At the hybrid DFT (HSE06) level, RbGeSbBr6 (space group P312, no. 149) shows a calculated minimum vertical band gap of 3.483 eV.

At the HISS level, ZrSn2S4Se2 (space group C2/m) shows a calculated minimum vertical band gap of 2.105 eV.

According to HISS, a sheet of PdN2O6 (space group P21/c) (1 layer) has a calculated minimum vertical band gap of 4.830 eV and a hole conductivity effective mass (directional harmonic mean) of 2.584 m0.

At the HSEsol level, the (10-10) surface of Cd3SSe2 (space group P63mc) (7.3 Å film) shows a calculated minimum vertical band gap of 2.161 eV.